Calculations on intermetallic Zr5Ru6Zn [#71] with r2SCAN meta-GGA yield a unscreened plasma energy of free electrons of 4.34 eV, a least unscreened plasma energy over polarisations of 4.09 eV, a lowest plasmon of 12.89 eV, a sunlight absorbed by an opaque piece of 46 %, a daylight through a 10 nm film of 21 % and a width of hyperbolic range of 0.00 eV.

With r2SCAN meta-GGA, we obtain for intermetallic Sr3Al11 [#71] a unscreened plasma energy of free electrons of 4.43 eV, a least unscreened plasma energy over polarisations of 3.75 eV, a lowest plasmon of 13.05 eV, a plasmonic quality −ε1/ε2 at 633 nm of 0.14, a sunlight absorbed by an opaque piece of 33 % and a daylight through a 10 nm film of 15 %.